DFT results

| Crystal | Space group | Case | Functional | Result | lab value |
|---|---|---|---|---|---|
| Cd2Ni6CN | P4/mmm | - | r2SCAN | density ρ 8.98 g/cm3; formation energy with respect to competing phases 9 meV per atom; E_coh 4.29 eV atom⁻¹; DOS at EF 0.53 per eV per atom | - |
| Ga2AsSe | P4/mmm | - | r2SCAN+rVV10 | density ρ 6.33 g/cm3; formation energy with respect to competing phases 275 meV per atom; E_coh 3.24 eV atom⁻¹; DOS at EF 0.22 per eV per atom | - |
| AgZn2AlSe4 | I-4 | - | r2SCAN+rVV10 | density ρ 5.17 g/cm3; formation energy with respect to competing phases 20 meV per atom; E_coh 3.39 eV atom⁻¹ | - |
| CuTa3O8 | P21/c | - | r2SCAN | density ρ 8.75 g/cm3; formation energy with respect to competing phases 36 meV per atom; E_coh 6.94 eV atom⁻¹ | - |
| C15 Co2Zr | Fd-3m | - | r2SCAN | density ρ 8.29 g/cm3; formation energy with respect to competing phases 34 meV per atom; E_coh 5.26 eV atom⁻¹; DOS at EF 0.63 per eV per atom | density 8.46 g/cm³ |
| Ga7Mg8Ag16SbF56 | C2/m | - | r2SCAN | density ρ 5.18 g/cm3; formation energy with respect to competing phases 18 meV per atom; E_coh 4.02 eV atom⁻¹ | - |
| Sc5SiSe4 | I4/m | - | r2SCAN | density ρ 4.61 g/cm3; formation energy with respect to competing phases 4 meV per atom; E_coh 5.16 eV atom⁻¹; DOS at EF 0.48 per eV per atom | - |
| Zr6MnY17O36 | P1 | - | r2SCAN | density ρ 5.19 g/cm3; formation energy with respect to competing phases 100 meV per atom; E_coh 7.14 eV atom⁻¹ | - |
| Pb5Ir3La2 | Ibam | - | r2SCAN | density ρ 12.70 g/cm3; formation energy with respect to competing phases 150 meV per atom; E_coh 4.64 eV atom⁻¹; DOS at EF 0.51 per eV per atom | - |
| body-centered cubic W | - | - | r2SCAN+rVV10 | density ρ 19.33 g/cm3; E_coh 8.40 eV atom⁻¹; DOS at EF 0.375 per eV per atom | density 19.3 g/cm³ (bcc, wire), cohesive energy 8.8 eV per atom (sublimation energy) |
| Pd13Li2 | P-1 | - | r2SCAN | density ρ 10.56 g/cm3; formation energy with respect to competing phases 44 meV per atom; E_coh 3.89 eV atom⁻¹; DOS at EF 1.05 per eV per atom | - |
| Zr2NdLaO7 | Imma | - | r2SCAN | density ρ 6.16 g/cm3 | - |
| HfAgRbTe3 | P2_1/m | - | r2SCAN+rVV10 | density ρ 6.57 g/cm3; formation energy with respect to competing phases -17 meV per atom; E_coh 3.94 eV atom⁻¹ | - |
| SrZnIn2Sn | I4mm | - | r2SCAN+rVV10 | density ρ 6.38 g/cm3; formation energy with respect to competing phases 7 meV per atom; E_coh 2.89 eV atom⁻¹; DOS at EF 0.21 per eV per atom | - |
| CrP3O9 | P21/c | - | r2SCAN+U | density ρ 2.50 g/cm3; formation energy with respect to competing phases -46 meV per atom | - |
| half-Heusler RuTaSb | - | - | r2SCAN+rVV10 | density ρ 11.61 g/cm3; formation energy with respect to competing phases -118 meV per atom; E_coh 6.40 eV atom⁻¹ | - |
| AlAsO3 | R-3 | - | r2SCAN | density ρ 3.81 g/cm3; formation energy with respect to competing phases -2 meV per atom; E_coh 5.29 eV atom⁻¹ | - |
| CuPbF6 | P-1 | - | r2SCAN+U+rVV10 | density ρ 6.09 g/cm3; formation energy with respect to competing phases -6 meV per atom | - |
| CrBa2O5 | C2/m | - | r2SCAN | density ρ 4.65 g/cm3; formation energy with respect to competing phases 8 meV per atom; E_coh 5.34 eV atom⁻¹ | - |
| NiP | Pbca | - | r2SCAN | density ρ 5.96 g/cm3; E_coh 4.49 eV atom⁻¹; DOS at EF 0.293 per eV per atom | - |
| MnYSi | P4/nmm | without spin polarization | r2SCAN+rVV10 | density ρ 5.37 g/cm3; E_coh 4.56 eV atom⁻¹; DOS at EF 1.134 per eV per atom | - |
| SnRh2Y | I4/mmm | - | r2SCAN | density ρ 9.52 g/cm3; formation energy with respect to competing phases -6 meV per atom; E_coh 5.37 eV atom⁻¹; DOS at EF 0.34 per eV per atom | - |
| ZnCdMg2Se4 | I-42m | - | r2SCAN | density ρ 4.35 g/cm3; formation energy with respect to competing phases 9 meV per atom; E_coh 3.14 eV atom⁻¹ | - |
| GaCoLu | Pnma | - | r2SCAN+rVV10 | density ρ 10.00 g/cm3; formation energy with respect to competing phases 9 meV per atom; E_coh 4.68 eV atom⁻¹; DOS at EF 0.64 per eV per atom | - |